NaSn2As2 in #166 by DFT-r2SCAN -> net magnetic moment μ 0.00 Bohr magnetons per atom
LaBiSbI3 in #143 by r2SCAN+rVV10 -> formation enthalpy -1.08 eV atom⁻¹
HfTe in #164, no spin by r2SCAN+rVV10 -> crystallographic density Dx 9.21 g/cm³, cohesive energy of the solid 4.92 eV atom⁻¹, D(EF) 0.878 per eV per atom
Tm16BiTe26 in C2/m, neutral Te vacancy by r2SCAN+rVV10 (remark: 4f moments left out) -> change in total supercell magnetisation on introducing a vacancy 0.00 Bohr magnetons
Cu3Sc2AlO6 in P6322 by the study of doping limits (r2SCAN, against HSE06's band edges) -> E_pin(p-type) − E_VBM -0.88 eV, n-type Fermi-level pinning position below the conduction band edge 2.24 eV
BaCu2TiS4(001) slab in #17, atoms: as cut by r2SCAN+rVV10 -> ionization potential (semilocal DFT) 1.41 eV, χ (semilocal DFT) -0.07 eV
Hf3Co4Sb3 in P3m1 by DFT-r2SCAN -> V/N 17.1 Å³/atom
Ca3TeSeS(010) slab in #44 by DFT-r2SCAN -> γ_surf 0.38 J m-2
Ti2TaB6(10-12) slab in #166 by DFT-r2SCAN -> γ_surf 2.87 J m-2
Cu3Mg2VO6 in #12 by r2SCAN+rVV10 -> V/N 10.8 Å³/atom
CuPt-ordered Ga2SbAs in R3m, (11-20) surface by r2SCAN+rVV10 -> E_vac − E_VBM 4.84 eV
Pb35Bi2Ti11O72 in Pm by r2SCAN+rVV10 -> V/N 15.3 Å³/atom
Fe12CN2 in #15 by DFT-r2SCAN -> modulus of rigidity (G) 75 GPa, Young's modulus of elasticity 195 GPa
CrSi2O7 in #5 by DFT-HSE06 -> theoretical band gap Eg 4.22 eV
BiSc(BO3)2 in #148 by G0W0 from r2SCAN (with r2SCAN's spin-orbit coupling added) -> theoretical minimum direct band gap (G0W0+SOC) 5.47 eV, theoretical energy of the minimum direct gap above Eg in G₀W₀ with SO coupling 0.27 eV
Ba6Mg11F34 in #2 by DFT-HSE06 -> theoretical minimum direct band gap 9.04 eV
Ta36TlSi17C18(10-11) slab in #187 by DFT-r2SCAN -> γ_surf 2.27 J m-2
hexagonal C40 TiSi2(10-11) slab by DFT-r2SCAN (remark: on (10−11), next to Ti) -> ΔE‡_diss from H2(g) (r²SCAN) 0.12 eV, r2SCAN H2* dissociation barrier 0.33 eV, r2SCAN transition-state energy for H2 dissociation 0.12 eV
Na3LuBi2Te6 in #12 by r2SCAN+rVV10 -> crystallographic density Dx 6.25 g/cm³, energy relative to the most stable decomposition products 4 meV per atom, cohesive energy of the solid 3.26 eV atom⁻¹
Li4P2Se6 in #12 by the study of doping limits (r2SCAN+rVV10, against HSE06's band edges) -> E_pin(p-type) − E_VBM 0.37 eV, n-type Fermi-level pinning position below the conduction band edge 1.35 eV, min(n-type doping limit below CBM, p-type doping limit above VBM) 0.37 eV
GdPd15SbSe31 in P1 by r2SCAN+rVV10 (remark: the magnetic order is undecided) -> net magnetic moment μ 0.15 Bohr magnetons per atom
ScNbSi2 in #11 by RPBE -> RPBE ΔE_ads(*C) 2.15 eV
Rb4La4Ta6ReSbO28 in #1 by r2SCANh -> V/N 15.2 Å³/atom
AgZn2BSe4 in #121 by DFT-r2SCAN -> crystallographic density Dx 5.60 g/cm³, energy relative to the most stable decomposition products 27 meV per atom, cohesive energy of the solid 3.25 eV atom⁻¹